Simulation summary

Task: estimate the r2SCAN ΔSCF on r2SCAN+rVV10 geometries result for a Br atom (no bond to the surface; accepting 2 H bonds from O) of reacted HBr (split into Br (with no bond to the surface) and H (on O)) on hydroxylated anatase TiO2(001), with 4.7 terminal OH per nm² (coverage 0.78 per nm²) (remark: not checked against measurements; the real surface's full reconstruction is left out; other products may be lower).
Answer: core-level Br 3d5/2 binding-energy shift (relative to Br bonded to H in gaseous HBr) -4.53 eV, initial-state part of the Br 3d5/2 shift (relative to Br bonded to H in gaseous HBr) -2.30 eV and final-state (screening) part of the Br 3d5/2 shift (relative to Br bonded to H in gaseous HBr) -2.23 eV